Computed values

We ran r²SCAN with HSE06 band edges on a Sb substitutional on Zr (Sb(Zr)) in HfZrO₄ [Cmmm] (remark: this method missed its lab check) and found that its highest stable charge q is 1 e and its lower end of the stable charge-state range is -1 e.

We ran r²SCAN with HSE06 band edges on a Sb substitutional on Si (Sb(Si)) in zircon-type HfSiO₄ (remark: a further charge may be stable; this method missed its lab check) and found that its highest stable charge q is 1 e and its lower end of the stable charge-state range is -1 e.